First-principles data

Ag4CaP2 (#65); DFT-PBEsol; formation energy: -0.35 eV per atom